Computed values

| crystal | symmetry | functional | result | measured |
|---|---|---|---|---|
| tetragonal Ru₂Si₃ | P4̄c2 | hybrid DFT (HSE06) | calculated least direct gap 0.82 eV; density 7.03 g/cm³; energy above competing phases 24 meV/atom | band gap = 0.44 eV (tetragonal, high-temperature phase, above 1200 K, high-temperature resistivity), density = 6.96 g/cm³ (tetragonal, 300 K) |
| parawollastonite (CaSiO₃) | P2₁/c | hybrid DFT (HSE06) | calculated least direct gap 6.73 eV | - |
| Ba₃(AsO₄)₂ | R3̄m | hybrid DFT (HSE06) | calculated least direct gap 6.54 eV; density 5.55 g/cm³; energy above competing phases -152 meV/atom | density = 5.6 g/cm³ (trigonal) |
| CaAs2P | P-1 | hybrid DFT (HSE06) | calculated least direct gap 0.17 eV | - |